Simulation summary

r2SCAN+rVV10 run on parallel bilayer of WSe2 with its upper layer shifted 1/6 of the cell's long diagonal from AbA AbA stacking, under a vertical pressure of 8 GPa, sites lettered from the bottom, anions in capitals, AbA BcB is at 1/3 (remark: not checked against measurements) finished: energy (enthalpy) difference with respect to the AbA BcB configuration = 192.82 meV per unit cell, interlayer gap Δz between the interfacial atomic planes = 3.044 Å, potential step (top vacuum minus bottom vacuum) = -27.4 mV
harmonic transition-state theory on r2SCAN+rVV10//rev-vdW-DF2 run on reaction Nb(CH3NCH2)(N(CH3)2)4* → Nb(N(CH3)2)4* + CH3NCH2* on Si-terminated NbSi2(10-12) (remark: the same calculation in rev-vdW-DF2 missed its lab check on barriers; the barrier may be far too high, as the path may not begin at the reactant's lowest pose) finished: log10(kf/s⁻¹) at 200 °C = 6.3, log10(kf/s⁻¹) at 300 °C = 7.5, log10(kf/s⁻¹) at 400 °C = 8.3, log₁₀(k_−1/s⁻¹), reverse step, per site with θ = 1 for each reacting adsorbate, T = 300 °C = -3.9
DFT-r2SCAN run on wurtzite zinc(II) oxide (P6_3mc), (Sn_Zn–Vac_Zn) defect complex, charge 0, atom: O with 3 Zn at 1.88 to 1.89 Å, 2.1 Å from the defect finished: O Bader charge q (ground state) = -1.24 e, Bader charge difference Δq of O (defective minus pristine crystal) = 0.03 e
r2SCAN+rVV10 run on La-substituted wurtzite Al0.67Sc0.33N (8.33% cation-site substitution), (0001) film under -1% biaxial strain, one quasirandom Al28Sc16La4N48 supercell, lowest of the unconstrained polarization-reversal paths found, 48 f.u. reversed (remark: not checked against measurements) finished: polarisation switching barrier = 61.5 meV per formula unit
DFT-HSE06 run on Si₂Ge≡Si• centre near the HfO2/SiO2/Si0.75Ge0.25(001) interface, Si0.75Ge0.25 pseudomorphically strained to Si, d = 0.5 Å into Si0.75Ge0.25, measured from interface 1 (SiO2 on the upper (001) face of Si0.75Ge0.25) (remark: one site in one model; this method failed its lab check on Si and SiC) finished: defect transition level (0/-1) above EV of Si0.75Ge0.25 = 0.57 eV, CTL (0/-1) depth below the Si0.75Ge0.25 CBM = 0.34 eV, thermodynamic charge-state transition energy (0/-1) measured from the valence band top of amorphous SiO2 = 4.79 eV, trap depth below the conduction band of amorphous SiO2, 0/-1 transition = 2.69 eV, thermodynamic charge-state transition energy (0/-1) measured from the valence band top of amorphous HfO2 = 4.02 eV, trap depth below the conduction band of amorphous HfO2, 0/-1 transition = 1.53 eV
DFT-PBEsol run on neodymium-doped HfO2 in the polar Pca2_1 phase, Nd on 12.5% of cation sites with compensating V_O on 3.12% of O sites, cell and ions relaxed to zero stress, single Hf28Nd4O62 SQS cell, single-domain state, 1 along the long axis, 3 along P measured from the fluorite phase (remark: not checked against measurements; the polar phase is strongly distorted) finished: C44 = 73 GPa, C55 = 61 GPa, C66 = 82 GPa
r2SCAN+rVV10 run on tetragonal P4mm KNbO3(001) slab between two TiC(001) contacts held at the same potential, 16 cation planes thick, ending in NbO2 below and KO above, rock-salt TiC strained to fit the film, abrupt single-domain model, polarized away from the top interface, planes counted from the interface that the polarization points away from (remark: not checked against measurements; the electrode is strained by up to 8.1%) finished: g(EF) for cation layer 13 = 0.0038 per eV per cation, g(EF) for cation layer 14 = 0.24 per eV per cation, g(EF) for cation layer 15 = 0.0032 per eV per cation, g(EF) for cation layer 16 = 0.13 per eV per cation
DFT-r2SCAN run on cobalt monosilicide (P2_13), freestanding 0.66 nm thick membrane with (100) surface orientation, made, ordered adsorption of 5.2 O atoms per nm² on the upper surface of a film 12 atomic layers thick, both surfaces ending in Co/Si and cut 0.87 Å above the next Co/Si layer, current flow at 300 K along the in-plane <100> direction that conducts less (remark: not checked against measurements; magnetic here, unlike the bulk, perhaps spuriously) finished: ballistic Landauer conductance per unit width at μ − EF = -0.2 eV = 3.21 G₀/nm, ballistic Landauer conductance per unit width at μ − EF = -0.1 eV = 2.22 G₀/nm, ballistic Landauer conductance per unit width at μ − EF = +0.1 eV = 2.02 G₀/nm, ballistic Landauer conductance per unit width at μ − EF = +0.2 eV = 1.71 G₀/nm
rev-vdW-DF2 run on Y on W's site in free-standing monolayer 2H-WS2 (remark: a further charge may be stable) finished: stable charge state at midgap Fermi level = -1 e
transition-state theory with Eckart tunneling on ωB97M-V//ωB97X-D3(BJ) run on gas-phase reaction HfCp2Cl2 + HOSiH2OSiH2OH → Hf(OSiH2OSiH2OH)Cp2Cl + HCl, second reactant: a molecular model of a pair of neighbouring silanols; surface modeled: silica (remark: not checked against measurements; a proton relay through the neighboring OH wasn't searched, and can be far lower; a lower saddle may exist; overstated, as the saddle lies below the reactants) finished: common logarithm of the limiting high-pressure reaction probability per collision at 100 °C = -6.2, common logarithm of the limiting high-pressure reaction probability per collision at 200 °C = -6.6, common logarithm of the limiting high-pressure reaction probability per collision at 300 °C = -6.9, common logarithm of the limiting high-pressure reaction probability per collision at 400 °C = -7.1
HISS run on hydrogen interstitial close to the amorphous Al2O3/amorphous SiO2 interface, 2.5 Å from interface 2 in a-Al2O3, bonded to 1 O for q = +1 and to 2 Al for q = -1 (remark: one site in one model; its depth differs with its charge; the same calculation in HSE06 missed its lab check) finished: effective electron correlation energy, U_eff, of the defect in charge state 0 = -3.32 eV
HSE06 on r2SCAN geometries run on non-crystalline Ga-Zn oxide of metal composition Ga:Zn = 1:1, Ga atom (neighbours O at 1.81, 1.84, 1.85 and 1.86 Å; nearest metal Ga at 3.05 Å; 4.64 Å from the defect) at an O vacancy (charge +1; the missing O was bonded to 2 Ga and 1 Zn; nearest metals Zn at 1.5 Å, Ga at 1.8 Å, Ga at 3.0 Å, Ga at 3.1 Å and Ga at 3.3 Å) (remark: a learned potential made the glass; this form is never the stable one in HSE06) finished: site-projected s spin magnetisation (PAW sphere) = 0.001 electrons, spin-up minus spin-down p occupancy of the atom's PAW sphere = 0.002 electrons, l = 2 spin population in the atom's PAW augmentation sphere = 0.000 electrons
transition-state theory on r2SCAN+rVV10 run on amorphous Si3N4 with surface densities of 4.3 NH2 and 4.3 NH per nm², reaction [C5HF6O2]* + MoCl5 → Cl* + [C5HF6O2]MoCl4 at a full inhibitor layer of hexafluoroacetylacetone (enol) (bound by Hhfac + NH2* → C5HO2F6* + NH3; 1.7 per nm²), surface cell area 1.16 nm², p = 10 Pa (remark: not checked against measurements; a higher saddle may lie on the way; its edge-sharing tetrahedra may be unusually reactive; one patch of a glass that a learned potential made; the slab has a lower form; with estimated vibrations) finished: log10 of the forward prefactor in s⁻¹ at 400 °C, with the adsorbed state as the initial state = 11.5, log10[k(400 °C)/s⁻¹] for the adsorbed precursor state reacting = -6.2
PBE0-D3(BJ)/SMD//B3LYP-D4 run on Si–O bond cleavage in SiF3-OSiH3 (a cluster model of SiO2) by NH2O⁻ in aqueous solution, microsolvated by 3 extra waters, 1 mol/L etchant, associative route (remark: this method missed its lab check; the change with temperature is unreliable) finished: lg(k/s⁻¹) per bond from Eyring theory at 80 °C and c(etchant) = 1 mol/L = 4.3
DFT-PBEsol run on coherent, periodic (111) multilayer of perovskite-phase SrTiO3 and CaHfO3, 3 and 1 cation planes in turn, stress-free, space group R3 (remark: not checked against measurements) finished: lowest zone-center optical phonon frequency of the 40-atom cell without LO-TO splitting = 75 cm-1, highest zone-centre optical phonon frequency in the 40-atom cell without LO-TO splitting = 837 cm-1
r2SCAN on HSE06 geometries run on 4H-carborundum (P6_3mc), (As_Si–N_C) defect complex, 4H polytype, charge +1, spin 1/2, on the hexagonal site of C and the quasi-cubic site of Si, about Cs symmetry, nucleus: C with 3 Si at 1.88 to 1.90 Å and 1 As at 1.92 Å, 1.92 Å from the atom with the most spin (remark: in a test radical the isotropic part was over 25% off the all-electron value) finished: A_iso(¹³C) = 16.3 MHz, axial component b of the carbon-13 hyperfine tensor (A∥ = a + 2b) = 6.26 MHz
LAK on r2SCAN geometries run on InGaZnO4 in the amorphous state, Zn atom (neighbours O at 1.95, 1.96 and 2.00 Å; H at 1.63 Å; nearest metal Ga at 2.95 Å; 1.63 Å from the defect) at an O vacancy holding two H (charge 0; as two H on metals; the missing O was bonded to 2 Ga and 1 Zn; nearest metals Ga at 1.9 Å, Zn at 2.1 Å, Ga at 2.5 Å, Ga at 3.1 Å and Zn at 3.4 Å) (remark: such values missed their lab check; a learned potential made the glass) finished: ⁶⁷Zn quadrupolar coupling constant C_Q = -13.9 MHz, EFG asymmetry parameter η = 0.61
PBEsol on r2SCAN geometries run on carbon (Fd-3m), γ-line for a rigid shift of 1/6[11-2] on the (111) plane, glide set, free-electron concentration of 2×10²⁰ cm⁻³ (remark: not checked against measurements) finished: unstable stacking fault energy γ_usf with relaxation only normal to the slip plane = 5433 mJ/m², generalised stacking fault energy at complete slip, with relaxation restricted to the normal direction = 259 mJ/m²
DFT (LDA) run on gadolinium-doped HfO2 in the polar Pca2_1 phase, Gd on 12.5% of cation sites with compensating V_O on 3.12% of O sites, (111)-oriented film at -2% biaxial strain, single Hf28Gd4O62 special quasirandom structure (remark: not checked against measurements) finished: one third of the trace of the static dielectric tensor at fixed strain = 21.2, κ along the surface normal of the film (static, fixed strain) = 22.2, mean optical dielectric constant = 5.04, static dielectric tensor component ε11 at fixed strain, with 1 along the long axis a = 19.0, ε22^S (static) = 22.2, clamped static relative permittivity along the polar axis c = 22.4
optB88-vdW//rev-vdW-DF2 run on *CH3NH2 → *CH2NH2 + *H on the Al/Co-terminated CoAl(110) facet (remark: not checked against measurements) finished: reaction energy relative to isolated adsorbed species, without coadsorbate interactions = -0.07 eV
r2SCAN-D4/SMD//B3LYP-D4 with 12 explicit outer waters run on the aqueous half-reaction [AuCl(OH)(H2O)2]⁺ + 2 e⁻ ⇌ [AuCl(OH)]⁻ + 2 H2O (remark: the method's mean absolute error on like measurements is 0.30 V) finished: E° vs SHE = 0.93 V
ωB97M-V//ωB97X-D3(BJ) run on In(CH3)2I···Al(CH3)I2 product complex formed by gas-phase ligand exchange between In(CH3)3 and AlI3, spin multiplicity 1 (remark: not checked against measurements) finished: H_rel (298 K, separated reactants as zero) = -165.5 kJ mol⁻¹
ωB97X-D3(BJ) run on gaseous LaCl3(OMe2), name: trichloro(dimethyl ether)lanthanum finished: Hirshfeld charge on La = 0.76 e, q_Hirshfeld per Cl atom = -0.35 e, Hirshfeld charge on the dimethyl ether ligand = 0.30 e
RPBE//r2SCAN+rVV10 run on rearranged form of amorphous HfO2 with F, after adsorbing 5.0 HF per nm², reaction HF(g) → HF(surface, split or whole), 1.20 nm² cell (remark: not checked against measurements; a rebuilt layer, which a real surface needn't reach; one patch of a glass that a learned potential made) finished: coverage-averaged reaction energy, 0 → this coverage = -0.74 eV, incremental reaction energy, averaged from 3.3 per nm² up to this coverage = -0.45 eV